According to r²SCAN, the (110) surface of CaPd2Sn in Fm-3m (slab: large) has an adsorption energy of H by r2SCAN of -0.37 eV, an adsorption energy of CO by r2SCAN of -1.29 eV and an adsorption energy of H less that of CO by r2SCAN of 0.93 eV.